Calculated properties

Within r2SCAN+rVV10, a free-standing (001) film of 2 cation layers cut from monoclinic (P21/c) HfO2 (bare) (remark: not checked against measurements; it may have no barrier to the lower form; only metastable) is found to have a σ<sub>surf</sub> along the 5.09 Å cell vector (tension-positive convention) of 2.33 N/m, a surface stress perpendicular to the 5.09 Å cell edge (tensile positive) of 1.54 N/m and a shear surface stress along the 5.09 Å cell edge (absolute value) of 1.50 N/m.